Ta2NbSi6 (space group #21), +2.4% uniaxial strain parallel to [010] by PBE -> electronic density of states near the Fermi level (within about 0.2 eV) 0.337 states/eV per atom, strain-induced change in total energy 8.118 meV/atom, uniaxial stress σ (positive in tension) 7.183 GPa
PtInPb (space group #74) by PBE -> atomic volume 23.5 Å3/atom
ZrGa8 (space group I4/mmm) by PET-OMAD-S (machine-learned potential) -> minimum optical phonon frequency ω_min at the Γ point (imaginary modes negative) -29.17 1/cm
Cd3SnS2Se2 (space group P3m1) by RPBE -> CBM effective mass 0.25 m_0
HfTaSi4 (space group P2/c) by PBE -> atomic volume 15.4 Å3/atom
B4AsSb3 (space group #115) by PBE -> computed Eg (direct) 0.680 eV
Rh2O3(II)-type In2O3, shear strain of +6.75% between the [010] and [100] directions by revTPSS -> computed Eg (direct) 0.753 eV; vs expt.: unstrained In2O3 (cubic bixbyite, Ia-3): optical gap 3.75 eV
YAl4N5 (space group #71) by PBE -> atomic volume 9.9 Å3/atom
MnCoNi6 (space group #123) by PET-OMat-S (machine-learned potential) (remark: without LO-TO splitting) -> top zone-centre optical mode 285 1/cm
Sr2ZrRuO6 (space group #87), +0.5% uniaxial strain parallel to [100] by PBE -> atomic volume 13.3 Å3/atom
LiV2O4 spinel by rSCAN -> electronic density of states near the Fermi level (within about 0.4 eV) 0.347 states/eV per atom, spin polarization near the Fermi level 92.93 %, maximum site-projected spin moment 1.425 Bohr magnetons
BSb, atomically thin sheet, +1% in-plane biaxial strain by PBE (remark: without LO-TO splitting) -> top zone-centre optical mode 674 1/cm